First-principles data

| Crystal | System | Theory | Remark | Difference between the polarities in the two interfaces' mean electron barrier (polarized up minus down) [eV] | Energy difference between the polarities (polarized up minus down) [J/m²] |
|---|---|---|---|---|---|
| wurtzite Al₀.₆₇Sc₀.₃₃N(0001) capacitor with short-circuited Pt(111) electrodes | 8 cation planes thick, ordered alloy with zigzag chains of the rarer cation, fcc Pt strained to fit the film, abrupt single-domain model, with Ga in place of all the outermost cations at its top interface | PBEsol on r2SCAN+rVV10 geometries | not checked against measurements | 0.09 | -0.54 |